Calculated properties

* amorphous MgSiO3, reaction Mg-O + NH3 → Mg-NH2 + H-O of one molecule with one Mg-O bond, at one 2.19 Å bond picked as typical, with the attacked Mg bonded to 6 O, and the leaving O to 1 Si and 3 Mg at angles of 90°, 90° and 99° to the bond, before the molecule comes: r2SCAN+rVV10 (remark: a learned potential made the glass) Bader charge on the attacked Mg atom 1.73 e, leaving O Bader charge -1.65 e